DFT (LDA) predicts that Ag2ZnSiS3Se (space group #8) (on the lattice of Ag2CdSiS3Se) has a calculated band gap of 0.61 eV.

evGW@r²SCAN predicts that wurtzite BP (+3% uniaxial strain along [11-20], other dimensions held) has a calculated band gap of 1.60 eV. Experimentally, unstrained BP (zincblende, F-43m) has a band gap of 2.1 eV (300 K).

DFT-PBEsol predicts that LiTaS3 (space group #161) has a calculated band gap of 0.56 eV.

r²SCAN+D4 predicts that AgAlSiS4 (space group #82) (+0.5% biaxial strain in the (001) plane) has a calculated band gap of 3.35 eV.